Simulation summary

Al7BN8 in Cm, point defect Mo_{Al}, an ordered alloy, on the 4b site with 4 N neighbours at a mean 1.90 Å
functional: DD-RSH-CAM
remark: less sure for a partly filled d or f shell
(0/−1) acceptor level above the valence band: 4.25 eV
(0/−1) acceptor level below the conduction band: 1.66 eV
(−1/−2) double acceptor level above the valence band: 4.61 eV
(−1/−2) double acceptor level below the conduction band: 1.30 eV

β-silicon nitride, point defect Au_{Si}, net spin 1 μB at charge 0 and 0 μB at charge -1
functional: DD-r²SCAN
remark: the spin is unsure
(0/−1) acceptor level above the valence band: 1.75 eV
(0/−1) acceptor level below the conduction band: 5.20 eV